First-principles data

orthorhombic Sr-Zn-Bi compound Sr2ZnBi2 (Pmmn) | r2SCAN+rVV10 | density: 6.58 g/cm³ | energy above competing phases: 9 meV/atom | cohesive energy: 2.98 eV/atom | states at Fermi level: 0.02 per eV per atom
D023 titanium trialuminide | PBE | density: 3.38 g/cm³ | energy above competing phases: -76 meV/atom | cohesive energy: 4.30 eV/atom | states at Fermi level: 0.35 per eV per atom [measured: TiAl3 (D0_22, I4/mmm): density = 3.45 g/cm³]
monoclinic Li3SbSI4 (P2_1) | r2SCAN+D4 | density: 3.62 g/cm³ | energy above competing phases: 60 meV/atom
SrCaSi2P4 (I-4) | r2SCAN+rVV10 | density: 2.90 g/cm³ | cohesive energy: 4.31 eV/atom
antiperovskite Ti3InC (Pm-3m) | PBE | density: 5.87 g/cm³ | energy above competing phases: -10 meV/atom | cohesive energy: 5.76 eV/atom | states at Fermi level: 0.70 per eV per atom
V2O5 (Fdd2) | r2SCAN | density: 2.23 g/cm³ | energy above competing phases: 40 meV/atom | cohesive energy: 5.79 eV/atom [measured: V2O5 (Pmmn): density = 3.4 g/cm³ (given as relative density); V2O5 (orthorhombic, Pmmn): cohesive energy = 3802 kJ/mol (atomization energy at 0 K)]
cubic cobaltous oxide (Pm-3n) | r2SCAN+U | density: 4.25 g/cm³ | energy above competing phases: 102 meV/atom [measured: CoO (phase not stated): density = 6.45 g/cm³ (cubic)]
tetragonal strontium rhodium hydride (Sr2RhH5) (P4/nmm) | PBE | density: 4.21 g/cm³ | energy above competing phases: -14 meV/atom | cohesive energy: 3.10 eV/atom [measured: Sr2RhH5 (fluorite-type metal lattice, Fm-3m): density = 4.2 g/cm³]
hexagonal Re-Ni-Ir compound Re3Ni4Ir (P-6m2) | r2SCAN | density: 16.08 g/cm³ | energy above competing phases: 143 meV/atom | cohesive energy: 6.02 eV/atom | states at Fermi level: 1.02 per eV per atom
hexagonal cerium ruthenium boride (CeRu3B2) (P6/mmm) | PBE | density: 9.67 g/cm³ | energy above competing phases: -25 meV/atom | cohesive energy: 6.68 eV/atom | states at Fermi level: 0.72 per eV per atom
Ti3TlN (Pm-3m) | r2SCAN | density: 8.07 g/cm³ | energy above competing phases: 38 meV/atom | cohesive energy: 5.05 eV/atom | states at Fermi level: 0.43 per eV per atom
cubic gadolinium nickel arsenide (GdNiAs) (F-43m) | r2SCAN | density: 8.46 g/cm³ | energy above competing phases: 178 meV/atom | cohesive energy: 4.83 eV/atom
tetragonal Re-Al compound Re2Al (I4/mmm) | r2SCAN | density: 15.57 g/cm³ | cohesive energy: 6.53 eV/atom | states at Fermi level: 0.46 per eV per atom
trigonal vanadium molybdenum aluminum carbide (VMo4AlC4) (P3m1) | r2SCAN | density: 7.52 g/cm³ | energy above competing phases: 131 meV/atom | cohesive energy: 6.28 eV/atom | states at Fermi level: 0.58 per eV per atom
Zn2BeO3 (Cc) | PBE | density: 5.08 g/cm³ | cohesive energy: 4.36 eV/atom
pyrite-type MnSe2 (Pa-3) | r2SCAN | density: 5.38 g/cm³ | cohesive energy: 3.39 eV/atom